| formula | symmetry | system | theory | remark | result |
|---|---|---|---|---|---|
| In2TiSe3 (indium titanium selenide) | P2_1/m | - | r2SCAN+rVV10 | - | volume per atom 24.7 Å^3/atom |
| Cs2CuTlF6 (cesium copper thallium fluoride) | Fm-3m | - | hybrid DFT (HSE06) | - | maximum atom-resolved spin moment 1.153 μB |
| In2B2PSb3 | P-4m2 | - | DFT-PBEsol | - | volume per atom 23.4 Å^3/atom |
| TiPdGe (titanium palladium germanide) | P-6m2 | - | SevenNet-0 (machine-learned potential) | - | Debye temperature ΘD from the average sound velocity 286.6 K |
| Ge6SnSi3C6 | Pm | -1% biaxial strain in the (001) plane | rSCAN | - | electron effective mass m* 0.32 m_e |
| ZnTlN3O6 | R3 | constrained to the CdTlN3O6 lattice | DFT-PBEsol | doubtful | direction-averaged hole mass mh (harmonic mean) 1.508 m_e |
| Sr2ZrPdO6 (strontium zirconium palladium oxide) | Fm-3m | - | TASK | - | direction-averaged hole mass mh (harmonic mean) 1.829 m_e |
| IrAsTe | Pca21 | - | WC | - | direction-averaged hole mass mh (harmonic mean) 0.327 m_e |